{"formula": "zinc-blende boron monophosphide", "case": "tantalum-on-boron substitution, chemical potentials referenced to the elemental phases", "xc": "r2SCAN with HSE06 band edges", "remark": "not converged with the cell's size; not checked against measurements", "defect formation energy with E_F halfway between the VBM and CBM [eV]": 5.79, "favored charge state for the Fermi level at the gap center [e]": 0.00}
{"formula": "B-ditantalum pentoxide", "case": "yttrium-on-tantalum substitution, chemical potentials referenced to the elemental phases", "xc": "r2SCAN with HSE06 band edges", "remark": "not checked against measurements", "defect formation energy with E_F halfway between the VBM and CBM [eV]": 1.15, "favored charge state for the Fermi level at the gap center [e]": -2}
{"formula": "trigonal yttrium oxide fluoride", "case": "carbon-on-yttrium substitution, chemical potentials referenced to the elemental phases", "xc": "rev-vdW-DF2 with HSE06 band edges", "remark": "not checked against measurements", "defect formation energy with E_F halfway between the VBM and CBM [eV]": 8.93, "favored charge state for the Fermi level at the gap center [e]": 1}
{"formula": "cristobalite-like germanium(IV) selenide", "sg": "I-42d", "case": "oxygen interstitial, chemical potentials referenced to the elemental phases", "xc": "rev-vdW-DF2 with HSE06 band edges", "remark": "a lower state may be missing; the guest may have taken a host atom's site; not checked against measurements", "defect formation energy with E_F halfway between the VBM and CBM [eV]": -0.93, "favored charge state for the Fermi level at the gap center [e]": 0.00}
{"formula": "GaAl7N8", "sg": "Cm", "case": "Pt on Al's site, an ordered alloy, on the 2a site with 4 N neighbours at a mean 1.90 Å, with the pure elements as reservoirs", "xc": "r2SCAN with HSE06 band edges", "remark": "not checked against measurements", "defect formation energy with E_F halfway between the VBM and CBM [eV]": 7.78, "favored charge state for the Fermi level at the gap center [e]": 0.00}
{"formula": "zirconium(IV) silicate", "sg": "I41/amd", "case": "hydrogen-on-oxygen substitution, chemical potentials referenced to the elemental phases", "xc": "HSE06", "remark": "not checked against measurements", "defect formation energy with E_F halfway between the VBM and CBM [eV]": 4.38, "favored charge state for the Fermi level at the gap center [e]": 1, "defect formation energy of the +1 charge state for E_F at the valence band edge [eV]": 1.16, "defect formation energy of the -1 charge state for E_F at the valence band edge [eV]": 11.99}
{"formula": "YAl3N4", "sg": "Cm", "case": "boron-on-nitrogen substitution, chemically ordered alloy, host site 2a with 2 Al/2 Y coordination, d_avg = 1.99 Å, in the growth limit that most favors the defect, μ_B = -0.57 eV and μ_N = -2.89 eV vs. the elements", "xc": "r2SCAN with HSE06 band edges", "remark": "the host itself is unstable; the chemical potentials are unsure; not checked against measurements", "defect formation energy with E_F halfway between the VBM and CBM [eV]": 1.04}
{"formula": "tritantalum pentanitride", "sg": "Cmcm", "case": "tungsten interstitial, chemical potentials referenced to the elemental phases", "xc": "rev-vdW-DF2 with HSE06 band edges", "remark": "a lower state may be missing; an unsure finite-size correction; not checked against measurements", "defect formation energy with E_F halfway between the VBM and CBM [eV]": -0.02, "favored charge state for the Fermi level at the gap center [e]": 5}
{"formula": "bixbyite diindium trioxide", "case": "magnesium-on-indium substitution, 24d Wyckoff site, 6-fold oxygen coordination, average distance 2.19 Å, chemical potentials equal to those of the pure elements", "xc": "rev-vdW-DF2 with HSE06 band edges", "remark": "not checked against measurements", "defect formation energy with E_F halfway between the VBM and CBM [eV]": -0.49, "favored charge state for the Fermi level at the gap center [e]": -1}
{"formula": "CuAu-ordered GaAlAs2", "sg": "P-4m2", "case": "chromium-on-gallium substitution, ordered alloy, chemical potentials referenced to the elemental phases", "xc": "r2SCAN with HSE06 band edges", "remark": "not checked against measurements", "defect formation energy with E_F halfway between the VBM and CBM [eV]": 1.58, "favored charge state for the Fermi level at the gap center [e]": 0.00}
{"formula": "zinc-blende GeSi", "case": "lanthanum-on-germanium substitution, chemical potentials referenced to the elemental phases", "xc": "HSE06", "remark": "not converged with the cell's size; a hybrid suits this metal reservoir poorly; not checked against measurements", "defect formation energy with E_F halfway between the VBM and CBM [eV]": 2.37, "favored charge state for the Fermi level at the gap center [e]": -1, "defect formation energy of the +1 charge state for E_F at the valence band edge [eV]": 2.19, "defect formation energy of the 0 charge state for E_F at the valence band edge [eV]": 2.50, "defect formation energy of the -1 charge state for E_F at the valence band edge [eV]": 2.92}
{"formula": "α-germanium(II) telluride", "case": "sodium interstitial, chemical potentials referenced to the elemental phases", "xc": "HSE06", "remark": "a lower state may be missing; not checked against measurements", "defect formation energy with E_F halfway between the VBM and CBM [eV]": 0.50, "favored charge state for the Fermi level at the gap center [e]": 1, "defect formation energy of the +1 charge state for E_F at the valence band edge [eV]": 0.14}
{"formula": "MgZnO2", "sg": "Pmc21", "case": "scandium-on-magnesium substitution, ordered alloy, chemical potentials referenced to the elemental phases", "xc": "HSE06", "remark": "a hybrid suits this metal reservoir poorly; not checked against measurements", "defect formation energy with E_F halfway between the VBM and CBM [eV]": -2.94, "favored charge state for the Fermi level at the gap center [e]": 1, "defect formation energy of the +1 charge state for E_F at the valence band edge [eV]": -4.87}
{"formula": "3C-carborundum", "case": "gallium-on-silicon substitution, chemical potentials referenced to the elemental phases", "xc": "HSE06", "remark": "not checked against measurements", "defect formation energy with E_F halfway between the VBM and CBM [eV]": 2.31, "favored charge state for the Fermi level at the gap center [e]": -1, "defect formation energy of the -1 charge state for E_F at the valence band edge [eV]": 3.43}
{"formula": "sinoite (disilicon dinitride oxide)", "case": "boron-on-silicon substitution, chemical potentials referenced to the elemental phases", "xc": "rev-vdW-DF2 with HSE06 band edges", "remark": "not checked against measurements", "defect formation energy with E_F halfway between the VBM and CBM [eV]": 1.09, "favored charge state for the Fermi level at the gap center [e]": -1}
{"formula": "gallium monophosphide", "case": "carbon-on-phosphorus substitution, chemical potentials referenced to the elemental phases", "xc": "r2SCAN with HSE06 band edges", "remark": "not checked against measurements", "defect formation energy with E_F halfway between the VBM and CBM [eV]": 2.25, "favored charge state for the Fermi level at the gap center [e]": -1}
{"formula": "sapphire (aluminum(III) oxide)", "case": "vanadium-on-aluminum substitution, chemical potentials referenced to the elemental phases", "xc": "rev-vdW-DF2 with HSE06 band edges", "remark": "not checked against measurements", "defect formation energy with E_F halfway between the VBM and CBM [eV]": 2.79, "favored charge state for the Fermi level at the gap center [e]": 0.00}
{"formula": "indium mononitride", "case": "tungsten-on-indium substitution, chemical potentials referenced to the elemental phases", "xc": "r2SCAN with HSE06 band edges", "remark": "an unsure finite-size correction; not checked against measurements", "defect formation energy with E_F halfway between the VBM and CBM [eV]": -3.58, "favored charge state for the Fermi level at the gap center [e]": 3}
{"formula": "diarsenic triselenide", "sg": "C2/m", "case": "hafnium-on-arsenic substitution, 4i Wyckoff site, 6 Se neighbours, mean distance 2.68 Å, chemical potentials set to the elemental phases", "xc": "r2SCAN+rVV10 with HSE06 band edges", "remark": "not checked against measurements", "defect formation energy with E_F halfway between the VBM and CBM [eV]": -3.85, "favored charge state for the Fermi level at the gap center [e]": 1}
{"formula": "tetragonal PbTiO3", "sg": "P4mm", "case": "S on O's site, on the 1b site with 1 Ti neighbours at a mean 1.76 Å, with the pure elements as reservoirs", "xc": "HSE06", "remark": "not checked against measurements", "defect formation energy with E_F halfway between the VBM and CBM [eV]": 3.06, "favored charge state for the Fermi level at the gap center [e]": 0.00, "defect formation energy of the 0 charge state for E_F at the valence band edge [eV]": 3.06}
{"formula": "h-BN", "sg": "P63/mmc", "case": "interstitial Au, with the pure elements as reservoirs", "xc": "HSE06", "remark": "a lower state may be missing; not checked against measurements", "defect formation energy with E_F halfway between the VBM and CBM [eV]": 4.91, "favored charge state for the Fermi level at the gap center [e]": 1, "defect formation energy of the +1 charge state for E_F at the valence band edge [eV]": 2.16, "defect formation energy of the 0 charge state for E_F at the valence band edge [eV]": 5.55, "defect formation energy of the -1 charge state for E_F at the valence band edge [eV]": 9.20}
{"formula": "silicon carbodiimide nitride", "sg": "Aea2", "case": "phosphorus-on-silicon substitution, chemical potentials referenced to the elemental phases", "xc": "r2SCAN with HSE06 band edges", "remark": "not checked against measurements", "defect formation energy with E_F halfway between the VBM and CBM [eV]": 2.90, "favored charge state for the Fermi level at the gap center [e]": 1}
{"formula": "aluminium nitride", "case": "strontium-on-aluminum substitution, chemical potentials referenced to the elemental phases", "xc": "rev-vdW-DF2 with HSE06 band edges", "remark": "not converged with the cell's size; not checked against measurements", "defect formation energy with E_F halfway between the VBM and CBM [eV]": 4.63, "favored charge state for the Fermi level at the gap center [e]": -1}
{"formula": "zinc-blende cadmium monosulfide", "sg": "F-43m", "case": "lanthanum-on-cadmium substitution, chemical potentials referenced to the elemental phases", "xc": "r2SCAN with HSE06 band edges", "remark": "not checked against measurements", "defect formation energy with E_F halfway between the VBM and CBM [eV]": -3.37, "favored charge state for the Fermi level at the gap center [e]": 1}